First-principles data

triclinic Zr3CN2 in P-1, neutral N-site vacancy (V_N) (site 3 of 3), 24-atom cell, μ_i = μ_i(pure element) by r2SCAN (remark: doubtful: it includes the strain energy of another functional's geometry) -> formation energy 3.7 eV
NbW2MoSe8 in Pmm2, neutral Nb interstitial, 24-atom cell, from the pure elements by rev-vdW-DF2 (remark: doubtful: the cells may differ in a second way, such as a distortion that only some of them made, so their differences needn't come from the stated change) -> formation energy 1.1 eV
monoclinic Cu7InO4 in C2/m, neutral O-site vacancy (V_O) (3-fold site), 24-atom cell, μ_i = μ_i(pure element) by PBE -> formation energy 2.3 eV
orthorhombic AlIn2NAs2 in Imm2, neutral H at an interstitial site (H_i), 30-atom cell, μ_i = μ_i(pure element) by LDA (remark: doubtful: it includes the strain energy of another functional's geometry) -> formation energy -0.5 eV